Simulation summary

Formula	Symmetry	Case	Functional	Result	measured
Pb3HgSe2Te2	Amm2	-	hybrid DFT (HSE06)	density ρ 7.953 g/cm³; average distance from each atom to its closest neighbor 2.862 angstrom; lattice parameter a 4.467 angstrom; b 11.95 angstrom; c lattice constant 9.661 angstrom; Pb-site bond length averaged over the 4 nearest neighbours 3.084 angstrom	-
B1 YN	-	uniaxial strain ∥ [001]: -1%	hybrid DFT (HSE06)	density ρ 5.910 g/cm³; average distance from each atom to its closest neighbor 2.416 angstrom; minimum first-shell distance around Y 2.416 angstrom; longest Y–neighbour distance in the first coordination sphere 2.446 angstrom; average transverse strain 0.217 %	unstrained YN (cubic, Fm-3m): density = 5.87 g/cm³
HgZn₅Te₆	P1, No. 1	-	DFT (r2SCAN)	density ρ 6.671 g/cm³; average distance from each atom to its closest neighbor 2.696 angstrom; lattice parameter a 4.370 angstrom; b 7.490 angstrom; c lattice constant 10.73 angstrom; average first-shell bond length around the Te site 2.718 angstrom	-
Cu₂HPSe₄	P1, No. 1	-	DFT (PBEsol)	density ρ 5.182 g/cm³; average distance from each atom to its closest neighbor 2.091 angstrom; lattice parameter a 5.240 angstrom; b 5.357 angstrom; c lattice constant 6.564 angstrom; average first-shell bond length around the Se site 2.253 angstrom	-